## unsupported 4-cation-layer HfO2 (100) slab cleaved from the antipolar Pbca phase, clean slab, indexed to a 10.0 × 5.2 × 5.0 Å bulk cell
r2SCAN+rVV10 results
remark: not checked against measurements; it may have no barrier to the lower form; only metastable
mean QTAIM charge of the cations in cation plane 1 from the surface (top and bottom averaged): 2.57 e
mean QTAIM charge of the cations in cation plane 2 from the surface (top and bottom averaged): 2.65 e

## a free-standing (-101) film of 8 cation layers cut from monoclinic (P21/c) ZrO2, with 3 H2O taken up on each face per 35 Å² cell
r2SCAN+rVV10 results
remark: not checked against measurements
mean QTAIM charge of the cations in cation plane 1 from the surface (top and bottom averaged): 2.70 e
mean QTAIM charge of the cations in cation plane 2 from the surface (top and bottom averaged): 2.67 e
mean QTAIM charge of the cations in cation plane 3 from the surface (top and bottom averaged): 2.67 e
mean QTAIM charge of the cations in cation plane 4 from the surface (top and bottom averaged): 2.67 e

## free-standing (-111) slab of monoclinic (P21/c) Hf0.5Zr0.5O2 with 10 cation layers, Hf and Zr ordered on alternating planes, unpassivated
r2SCAN+rVV10 results
remark: not checked against measurements
average net cation charge from Bader analysis in cation layer 1, counted from the termination with the higher vacuum level: 2.63 e
average net cation charge from Bader analysis in cation layer 2, counted from the termination with the higher vacuum level: 2.67 e
average net cation charge from Bader analysis in cation layer 3, counted from the termination with the higher vacuum level: 2.66 e
average net cation charge from Bader analysis in cation layer 4, counted from the termination with the higher vacuum level: 2.67 e
average net cation charge from Bader analysis in cation layer 5, counted from the termination with the higher vacuum level: 2.67 e
average net cation charge from Bader analysis in cation layer 6, counted from the termination with the higher vacuum level: 2.66 e